Simulation summary

[DFT-r2SCAN] In5Pt4La2 (space group Fmmm, No. 69): interband ε2 (3 eV) = 13, interband ε2 (5 eV) = 7.0